Computed values

- tungsten in Im-3m, Ge solute atom at an W lattice site, coherent TB on (112),: PBEsol on r2SCAN geometries (remark: not checked against measurements) ΔE$_{seg}$ (site adjacent to the fault plane, nearest position, negative = segregation favored) -0.042 eV, E$_{seg}$ at the most stable site near the fault, negative for binding -0.388 eV
- ZnSe in F-43m, Cd on Zn's site at the intrinsic stacking fault on (111), charge 0: r²SCAN (remark: not checked against measurements) ΔE$_{seg}$ (site adjacent to the fault plane, nearest position, negative = segregation favored) -0.022 eV, change in fault energy per 1% of sites, estimated for a dilute random solid solution -0.3 mJ/m²
- Nb in Im-3m, Zn on Nb's site at the top of the slip by 1/2[1-11] on (110): RPBE on r2SCAN geometries (remark: not checked against measurements) ΔE$_{seg}$ (site adjacent to the fault plane, nearest position, negative = segregation favored) -0.030 eV
- substitutional Mg at a site 3.0 Å below the Mo(100) surface: RPBE on rescaled rev-vdW-DF2 geometries (remark: the same calculation in rev-vdW-DF2 missed its lab check on pure metals; reference state: run without spin, though it may be magnetic) seg. energy (ref. like site at depth 4.6 Å, negative favors this site) -0.56 eV
- Al in place of one Si atom 3.0 Å below the Co/Si-terminated CoSi(100) surface: BEEF-vdW on rescaled rev-vdW-DF2 geometries (remark: the same calculation in rev-vdW-DF2 missed its lab check on pure metals) seg. energy (ref. like site at depth 4.4 Å, negative favors this site) 0.02 eV
- ruthenium metal in P6$_3$/mmc, Mg_Ru at the unstable stacking fault along the 1/3[-12-10] slip path on (10-10): r²SCAN (remark: not checked against measurements) ΔE$_{seg}$ (site adjacent to the fault plane, nearest position, negative = segregation favored) -0.607 eV
- Au in Fm-3m, Co on Au's site at the coherent twin boundary on (111): PBEsol on r2SCAN geometries (remark: not checked against measurements) ΔE$_{seg}$ (site adjacent to the fault plane, nearest position, negative = segregation favored) 0.057 eV, E$_{seg}$ at the most stable site near the fault, negative for binding 0.036 eV
- molybdenum disilicide in I4/mmm, Si-site B at a (110) planar stacking fault (SF), rigid-body shift (1/4)[1-11]: r²SCAN (remark: not checked against measurements) ΔE$_{seg}$ (site adjacent to the fault plane, nearest position, negative = segregation favored) -0.231 eV
- P in place of one Al atom in the top plane of the Al-terminated NiAl(100) surface: RPBE on rescaled rev-vdW-DF2 geometries (remark: the same calculation in rev-vdW-DF2 missed its lab check on pure metals; metastable, as the impurity lies lower away from the site; reference state: run without spin, though it may be magnetic) seg. energy (ref. like site at depth 5.7 Å, negative favors this site) -1.28 eV
- silicon carbide in P6$_3$mc, interstitial hydrogen atom at a (0001) single Shockley fault (1SSF) with (3,1) stacking, 4H polytype, Zhdanov notation read towards the Si face, charge state +1: HSE06 on r2SCAN geometries (VASP) (remark: not checked against measurements; a relaxation didn't converge; uncertain by about 0.005 eV from the potential step across the fault) ΔE$_{seg}$ (most stable site in or adjacent to the polar fault vs. the side where the guest is lower in energy, < 0 if bound) 0.006 eV
- iridium in Fm-3m, Hf substituting for Ir at an intrinsic stacking fault (ISF) on (111): r²SCAN (remark: not checked against measurements) ΔE$_{seg}$ (site adjacent to the fault plane, nearest position, negative = segregation favored) -0.380 eV
- substitutional O on the Si site 0.6 Å below the Ni-terminated δ-Ni$_2$Si(100) surface, unit cell with b < a < c: RPBE on rescaled rev-vdW-DF2 geometries (remark: the same calculation in rev-vdW-DF2 missed its lab check on pure metals) seg. energy (ref. like site at depth 3.5 Å, negative favors this site) -1.72 eV
- aluminum nitride in P6$_3$mc, Sb_Al at the PSF on the (11-20) plane, 1/2[1-101] shift, net charge 0 in units of the elementary charge: HSE06 on r2SCAN geometries (remark: not checked against measurements) ΔE$_{seg}$ (site adjacent to the fault plane, nearest position, negative = segregation favored) -1.506 eV
- W in place of one Si atom in the top plane of the Si-terminated IrSi(011) surface, axes b < a < c: RPBE on rescaled rev-vdW-DF2 geometries (remark: the same calculation in rev-vdW-DF2 missed its lab check on pure metals; reference state: a whole plane shifted sideways, so it may depend on the slab's size) seg. energy (ref. like site at depth 4.5 Å, negative favors this site) 0.85 eV
- InP in F-43m, Sb on P's site at the intrinsic stacking fault on (111), charge 0: r2SCAN (VASP) (remark: not checked against measurements) ΔE$_{seg}$ (site adjacent to the fault plane, nearest position, negative = segregation favored) -0.005 eV
- copper in Fm-3m, Sc_Cu at the unstable stacking fault along the 1/2[1-10] slip path on (110): PBEsol on r2SCAN geometries (remark: not checked against measurements; the reference site may not be converged) ΔE$_{seg}$ (site adjacent to the fault plane, nearest position, negative = segregation favored) -0.255 eV